First-principles data

formula; symmetry; system; measured; theory; remark; result
ordered Si0.5Ge0.5 (001) surface; P4_122; 4.2 Å film, hydrogen-capped; -; optB86b-vdW; -; ionization potential (IP) 5.60 eV
Bi2SnCd (110) surface; I-42d; 7.1 Å film; -; r2SCAN+SOC; doubtful: it includes the strain energy of another functional's geometry; E_surf 0.33 J/m^2
Cu6PdPt5; P2/m; -; -; HSE06; -; near-Fermi-level density of states (DOS, window half-width ≈ 0.4 eV) 0.474 states/eV per atom
Zr8C3N5; Cm; neutral missing C atom (site 3 of 3), 48-atom cell, from the pure elements; -; PET-OMAD-S (machine-learned potential); -; formation energy E_f 1.47 eV
PdRu2Hf3 (101) surface; P4/mmm; 12.1 Å film; -; r2SCAN+SOC; -; WF 3.66 eV
ordered Sn0.2Ge0.6Si0.2; P1; -; -; PBEsol; -; near-Fermi-level density of states (DOS, window half-width ≈ 0.4 eV) 0.080 states/eV per atom
6R-TaS2; R3m; Nb incorporated on the Ta sublattice (site 2 of 2), 12.5% Nb; -; PBEsol+DMFT; -; "max. long-lived d moment (PM state) 0.212 μB; largest instantaneous d-shell magnetic moment 1.701 μB"
AlBiTe3; P2_1/m; -; -; HSE06; -; "cell length a 8.348 Å; b-axis length 4.174 Å; c-axis length 10.93 Å; calculated density 5.397 g cm⁻³; mean NN distance 2.759 Å; conventional unit cell angle β 91.75 °"
YSb4Te7; P-3m1; neutral interstitial Sb, 36-atom cell; -; HSE06+D3(BJ); -; near-Fermi-level density of states (DOS, window half-width ≈ 0.4 eV) 0.133 states/eV per atom
Rh4MgSe8 (001) surface; F-43m; 15.6 Å film; -; r2SCAN+SOC; doubtful: it includes the strain energy of another functional's geometry; E_surf 0.41 J/m^2
NiMnSrGe2; I-4m2; neutral interstitial Sr, 25-atom cell, from the pure elements; -; optPBE-vdW; doubtful: it includes the strain energy of another functional's geometry; formation energy E_f 4.41 eV
Pt2Ru3La8; P-1; neutral Pt-on-La antisite (next to 2 Pt and 2 Ru), 26-atom cell; -; vdW-DF2; -; near-Fermi-level density of states (DOS, window half-width ≈ 0.4 eV) 0.766 states/eV per atom
ordered InP0.4Sb0.6; Immm; -; -; HISS; -; computed energy gap 0.00 eV
NiRu3Zr2Si2Ge; Amm2; -; -; MS1; -; near-Fermi-level density of states (DOS, window half-width ≈ 0.4 eV) 0.577 states/eV per atom
YMoO3; Pnma; (001) surface, 10.4 Å film; -; HSE06; not the ground state; "mean NN distance 2.096 Å; distance between the top and bottom atomic planes of the slab 9.658 Å; minimum atomic pair distance r_min 1.984 Å"
MnB (001) surface; Cmcm; 4.4 Å film; -; r²SCAN; -; "near-Fermi-level density of states (DOS, window half-width ≈ 0.2 eV) 0.477 states/eV per atom; spin polarization around the Fermi energy -20.36 %; max. atomic spin moment ms 3.113 μB"
Hf2N (10-10) surface; P-3m1; 13.9 Å film; -; v2-sregTM; -; near-Fermi-level density of states (DOS, window half-width ≈ 0.2 eV) 0.904 states/eV per atom
PtAgCu2; P4/mmm; -; -; PBEsol; -; "near-Fermi-level density of states (DOS, window half-width ≈ 0.2 eV) 0.359 states/eV per atom; Fermi-surface average of vF 7.696 10⁵ m/s; isotropic shear modulus μ (Hill approximation) 55.88 GPa; E_Hill 151.4 GPa; stiffness matrix element C11 258.1 GPa; stiffness matrix element C12 116.2 GPa"
ordered ZrFe4Si0.5Ge1.5; Amm2; -; -; r²SCAN; doubtful; heat of formation -0.28 eV atom⁻¹
CoIr2Ru (110) surface; P4/mmm; 5.7 Å film; -; PBEsol; -; E_surf 3.37 J/m^2
Hg2Ca (11-20) surface; P6/mmm; 7.3 Å film; -; HSEsol; doubtful: it includes the strain energy of another functional's geometry; E_surf 0.87 J/m^2
Mg6GeO8; Fm-3m; -; -; rigid-ion Morse (force field); -; "isotropic shear modulus μ (Hill approximation) 86.12 GPa; E_Hill 216.2 GPa; stiffness matrix element C11 242.8 GPa; stiffness matrix element C12 99.43 GPa; stiffness matrix element C44 97.33 GPa; Poisson's ratio (Voigt–Reuss–Hill average) 0.255"
Ta4Zn3CaN4O8; P-42m; -; -; HSE06; -; heat of formation -1.72 eV atom⁻¹
ordered Mg0.5Cd0.5S0.25Te0.75 (010) surface; Cm; 11.1 Å film; -; PBEsol; -; E_surf 0.33 J/m^2
Zn2HgTe3 (100) surface; I-4m2; 8.8 Å film; -; r²SCAN; -; computed energy gap 1.53 eV
Zn2SiO4 phase II; -; -; Zn2SiO4 (willemite, R-3): band gap = 5.4 eV; HSE06@PBE; -; "computed widest DOS gap near the Fermi level EF 4.718 eV; computed energy separation between the highest filled and lowest empty states 4.718 eV"
Fe4As3PSe4; P1; -; -; r²SCAN; -; V/N 15.4 Å^3/atom
TiCsSeS2 (110) surface; P-1; 3.4 Å film; -; PBEsol; -; "mean NN distance 2.479 Å; distance between the top and bottom atomic planes of the slab 2.338 Å; minimum atomic pair distance r_min 2.167 Å"
GaBa (100) surface; I4/mmm; 7.3 Å film; -; LDA; doubtful: it includes the strain energy of another functional's geometry; E_surf 0.77 J/m^2
Sc3Si5; P31m; -; -; AM05; -; near-Fermi-level density of states (DOS, window half-width ≈ 0.4 eV) 0.360 states/eV per atom
ordered In1.5Al1.5BN4; Cmm2; Sn incorporated on the In sublattice (site 2 of 2), 1 in 6; -; r²SCAN; -; "net magnetic moment of the simulation cell (spin only) 1 μB; max. atomic spin moment ms 0.112 μB"
VInBaF6; P3m1; neutral interstitial vanadium, 27-atom cell; -; r2SCAN+D3(BJ)-ATM; -; "net magnetic moment of the simulation cell (spin only) 11 μB; max. atomic spin moment ms 2.225 μB"